MACE-MPA-0 (machine-learned potential) gives Al$_{2}$B$_{3}$N$_{5}$ [Cm] a volume per atom of 9.1 Å³ per atom.
SevenNet-0 (machine-learned potential) gives Pb$_{2}$HfSnO$_{6}$ [I4mm] (at 6 GPa) a volume per atom of 13.8 Å³ per atom.
DFT-r2SCAN predicts that TaTi$_{2}$W$_{4}$Al [P4/mmm] has a volume per atom of 16.1 Å³ per atom.
PET-OMat-S (machine-learned potential) gives TiTaC$_{2}$ [P4/mmm] a volume per atom of 10.7 Å³ per atom.
DFT-PBE gives IrPd2NiGe2 [P-4m2] (+1.6% uniaxial strain along [001]) a volume per atom of 14.9 Å³ per atom.
PBE+D3(BJ) predicts that VMoS$_{2}$Se$_{2}$ [P-6m2] has a volume per atom of 18.2 Å³ per atom.
DFT-PBE gives HfMoP$_{2}$ [Imm2] (-3.6% uniaxial strain along [100]) a volume per atom of 16.0 Å³ per atom.
PET-MAD-S 1.6 (machine-learned potential) predicts that KCdSb [P4/nmm] (-2% biaxial strain in the (001) plane) has a volume per atom of 31.2 Å³ per atom.